Calculated properties

formula  space group  system  method  remark  result
alpha-Al2O3  R-3c  interstitial Ag, net spin 1 μB at charge +2 and 0 μB at charge +1  HISS  the same atoms are lower as another defect; such values missed their lab check  relaxation energy (charge +2, from the geometry of charge +1) 1.37 eV; Huang Rhys factor (charge +2, from the geometry of charge +1) 18; effective phonon energy (charge +2, along the +2/+1 configuration coordinate) 66 meV; relaxation energy (charge +1, from the geometry of charge +2) 1.49 eV; Huang Rhys factor (charge +1, from the geometry of charge +2) 20; effective phonon energy (charge +1, along the +2/+1 configuration coordinate) 67 meV
beta-silicon nitride  -  Ti$_{\mathrm{Si}}$–V$_{\mathrm{N}}$ center, on the N site with 3 Si neighbours at a mean 1.73 Å, net spin 0 μB at charge -1 and 1 μB at charge -2, in a metastable form at charge -2  DD-r2SCAN  such values missed their lab check  relaxation energy (charge -1, from the geometry of charge -2) 0.66 eV; Huang Rhys factor (charge -1, from the geometry of charge -2) 9.0; effective phonon energy (charge -1, along the -1/-2 configuration coordinate) 62 meV; relaxation energy (charge -2, from the geometry of charge -1) 0.67 eV; Huang Rhys factor (charge -2, from the geometry of charge -1) 9.3; effective phonon energy (charge -2, along the -1/-2 configuration coordinate) 61 meV